DFT results

According to DFT-r2SCAN, chalcopyrite AgAlSe2 has a heat of formation of -0.74 eV atom⁻¹. According to RPA@r2SCAN, the titanium niobium carbide TiNb2C2 (Immm) has a heat of formation of -0.68 eV atom⁻¹.